At the r2SCAN level, ordered Hg0.5Zn0.5SnBi2 in No. 82 shows an enthalpy of formation of 0.09 eV/atom.